Simulation summary

Task: estimate the HSE12 result for the (11-20) face of CsAuF6 (#166) (16.1 Å thick).
Answer: calculated lowest direct band-gap energy E_dir 5.214 eV

Q: What does DFT (PBEsol) give for CaZrNb2O8 (I-4m2)?
A: The average volume per atom is 13.7 Å^3/atom.

Q: What does DFT (PBEsol) give for CdSnBi2 (I-42d)?
A: The average volume per atom is 37.5 Å^3/atom.

Task: estimate the DFT (r2SCAN) result for the (110) face of TiNb2Ru3 (#123) (6.4 Å thick).
Answer: density of states within about 0.2 eV of the Fermi energy 0.757 states/eV per atom

Task: estimate the hybrid DFT (HSE06) result for the (100) face of Zn2ZrF8 (#12) (9.4 Å thick).
Answer: calculated E_gap 7.10 eV

Q: What does PET-MAD-S 1.6 (machine-learned potential) give for Ir3ZnGa2 (#123)?
A: The VRH shear modulus G is 98.00 GPa, the E_Hill is 255.1 GPa, the elastic tensor component C11 is 351.8 GPa, the elastic tensor component C12 is 149.1 GPa, the elastic tensor component C13 is 144.5 GPa and the elastic tensor component C33 is 346.1 GPa.

Q: What does DFT (r2SCAN) give for the neutral V_In defect in Mg2CuInSe4 (#8) (supercell size: 32 atoms)?
A: The average outward movement of the atoms coordinating the defect site is -0.063 Å and the displacement d_max of the most displaced host atom is 0.195 Å.

Task: estimate the DFT (r2SCAN) result for a slab cut parallel to the (110) plane of AgZnTe2 (thickness ≈ 9 Å).
Answer: work function 5.50 eV

Q: What does GLLB-SC give for Sr3In2P4 (Pnnm)?
A: The calculated widest band gap in the vicinity of the Fermi level is 1.605 eV and the calculated energy gap between occupied and unoccupied states is 1.605 eV.

Task: estimate the hybrid DFT (HSE06) result for the (100) surface of Ba2YO3F (P4/nmm) (10.8 Å film).
Answer: calculated E_gap 3.53 eV

Q: What does DFT (PBEsol) give for Te substituting for Se in Na2H4NiSe2O10 (P-1) (1 in 4) (remark: doubtful: the cell isn't fully relaxed)?
A: The net spin magnetisation per cell is 4 μ_B and the maximum atom-resolved spin moment is 1.587 μ_B.

Q: What does PET-OMat-S (machine-learned potential) give for La5Ag4 (#12)?
A: The VRH shear modulus G is 11.26 GPa, the E_Hill is 30.89 GPa, the Poisson's ratio from the Hill-averaged bulk and shear moduli is 0.371, the polycrystalline longitudinal sound velocity is 2.833 km/s, the transverse sound velocity vt of the polycrystalline aggregate is 1.281 km/s and the elastic-constant Debye temperature TD is 138.0 K.

Q: What does DFT (PBEsol) give for Pt5Ag3 (#8)?
A: The density of states within about 0.4 eV of the Fermi energy is 0.759 states/eV per atom.

Task: estimate the WC result for the (100) face of Ta5Cr (#65) (9.2 Å thick).
Answer: work function 4.43 eV

Q: What does PBEsol+DMFT give for ZrNbCo4 (#216)?
A: The maximum dynamically screened moment of a d shell in the paramagnetic state is 0.280 μ_B and the max. instantaneous d moment is 1.780 μ_B.

Q: What does revTPSS give for a neutral Sb interstitial in In3Al3As4Sb2 (Cm) (36-atom cell, from the pure elements) (remark: doubtful: it includes the strain energy of another functional's geometry)?
A: The E_f is 2.58 eV.